The reaction O-H* + HfCp(NMe2)3 → O-Hf(C5H5)(NMe2)2* + HNMe2 (HfCp(NMe2)3 = (cyclopentadienyl)tris(dimethylamido)hafnium) at a full inhibitor layer of benzotriazole (bound by benzotriazole + OH* → C6H4N3* + H2O; 2.1 per nm²), less one molecule per cell, on amorphous SiO<sub>2</sub> with 4.1×10¹⁴ OH/cm² (1.45 nm² cell) was studied in r²SCAN+rVV10 (remark: not checked against measurements; from a constrained structure, not a true saddle; one patch of a glass that a learned potential made; the reference layer relaxed to a lower form; the slab has a lower form), where its ΔE‡ relative to the separated reactants equals -1.01 eV and its inhibitor-induced shift in transition-state energy (inhibited minus uninhibited surface, each at its best site) equals 0.58 eV.